We ran HSE06 on potassium osmate(VI) in P-62m and found that its heat of formation is -1.38 eV/atom.